{"compound": "CH3CCH on the Al/Rh-terminated (110) surface of RhAl", "method": "rev-vdW-DF2", "shortest C-Rh distance (adsorbate C, surface Rh) [angstrom]": 2.12, "shortest C-Al distance (adsorbate C, surface Al) [angstrom]": 2.23, "intramolecular C–H bond length of the adsorbed species [angstrom]": 1.10, "largest C-C bond length inside the adsorbate [angstrom]": 1.51}
{"compound": "the gas-phase reaction Al(C2H5)3 → Al(C2H5)2 + C2H5", "method": "RPBE//PBE0-D3(BJ)", "remark": "not checked against measurements", "heat of reaction, ΔH, at 298 K [kJ/mol]": 268.5}
{"compound": "a-In–Ga–Zn–O with cation ratio In:Ga:Zn = 1:1:4", "system": "O atom (neighbours Ga at 1.84 Å (which has 4 O), Zn at 1.86 Å (3 O), In at 2.14 Å (5 O); 2.74 Å from the defect) at an O vacancy (charge +1; the missing O was bonded to 1 In and 3 Zn; nearest metals Zn at 1.7 Å, Zn at 1.7 Å, Zn at 1.9 Å, In at 2.4 Å and Ga at 3.6 Å)", "method": "HSE06 on r²SCAN geometries", "remark": "not checked against measurements; a learned potential made the glass; this form is never the stable one in HSE06", "A_iso(¹⁷O) [MHz]": -28.3, "¹⁷O hyperfine tensor eigenvalue closest to zero [MHz]": -18.9, "intermediate-magnitude principal value of the ¹⁷O hyperfine tensor [MHz]": -19.4, "principal ¹⁷O hyperfine coupling constant of largest magnitude [MHz]": -46.6}
{"compound": "gaseous GaMe3(PMe3)", "system": "name: trimethyl(trimethylphosphine)gallium", "method": "ωB97M-V//ωB97X-D3(BJ)", "remark": "not checked against measurements", "vertical ionization potential [eV]": 8.60, "AIE [eV]": 7.49}
{"compound": "self-supporting (101)-cut sheet of tetragonal anatase (I41/amd) TiO2 made up of 4 layers of cations", "system": "2 by 1 cell, each surface having taken up 4 HF for every 39 Å²", "method": "LDA on r²SCAN+rVV10 geometries", "remark": "not checked against measurements", "surface energy per unit area (mean of both faces, relative to the crystal and free HF at 0 K) [J/m^2]": -1.4, "integral adsorption energy per HF, starting from the uncovered film (negative for exothermic uptake) [eV]": -1.309}
{"compound": "[Cu(H2O)4]⁺(aq) + C2H4N4(aq) ⇌ [Cu(C2H4N4)(H2O)2]⁺(aq) + 2 H2O", "system": "ligand, in any protonation state: 3-amino-1,2,4-triazole", "method": "LC-ωPBE-D3(BJ)/SMD//B3LYP-D4 with no outer waters", "remark": "the same calculation in ωB97M-V/SMD missed its lab check; the method's mean absolute error on like measurements is 8.8 log units", "decadic logarithm of the complexation constant at 25 °C": 8.7}
{"compound": "bare Ru(0001)", "system": "band of the umbrella of CH3 bonded to C (one mode per cell) at the reacting site before the step Et* + H* → C2H6 (earlier: C2H6 dissociates at a bond to H), 1.0 nm² cell", "method": "DFT (PBEsol)", "remark": "not checked against measurements", "integrated IR absorption intensity per cell, polarised along the surface normal [km/mol]": 1.7}
{"compound": "the gas-phase dissociative electron attachment e⁻ + WOCl4(PMe3) → WOCl3(PMe3) + Cl⁻", "method": "r²SCAN-D4//ωB97X-D3(BJ)", "remark": "not checked against measurements", "thermodynamic threshold (T = 0 K) [eV]": -1.13}
{"compound": "diffusion of the Co vacancy along the coincidence interface of Si-terminated CoSi2(111) with two sheets of graphene", "system": "surface cell ratio 3:7, relative rotation 10.9°, residual graphene strain 0.1% / 0.1%", "method": "rev-vdW-DF2", "remark": "the same calculation in r2SCAN missed its lab check; an idealized interface; the saddle's electronic state is unsure", "migration energy along [-101] [eV]": 1.65, "migration energy along [1-21] [eV]": 1.65, "lowest-direction migration energy relative to bulk [eV]": -0.75, "migration barrier in the easiest direction minus the bulk's, plus the segregation energy [eV]": -1.04}
{"compound": "adlayer of WCp on W(110)", "system": "periodic surface cell of 1.78 square nanometres", "method": "optB88-vdW//rev-vdW-DF2", "remark": "not checked against measurements; at best metastable in rev-vdW-DF2", "average formation energy per adsorbate at a coverage of 4.5 nm⁻², relative to bulk W and gas-phase CH4 and H2 [eV]": 5.10}
{"compound": "WSi2 (C11b), (112)[1-10] symmetric tilt GB, Sb on Si site", "system": "lowest-energy site, one solute atom per 0.82 nm²", "method": "DFT (r2SCAN)", "nearest Si neighbor distance of the Sb solute [angstrom]": 2.60, "nearest W neighbor distance of the Sb solute [angstrom]": 2.77, "Bader charge on the Sb solute atom [e]": 0.06, "Voronoi polyhedral volume of the Sb solute atom [Å³]": 18.3}
{"compound": "ordered Hf0.5Zr0.5O2", "space_group": "Cmmm", "system": "P interstitial", "method": "hybrid DFT (HSE06)", "remark": "a lower state may be missing; a charge may not be stable; the host's gap may be too narrow; this method missed its lab check", "(4-/3-) level relative to the valence band maximum [eV]": 4.80, "(4-/3-) level's depth below the conduction band minimum [eV]": 0.52, "(5-/4-) level relative to the valence band maximum [eV]": 4.88, "(5-/4-) level's depth below the conduction band minimum [eV]": 0.43}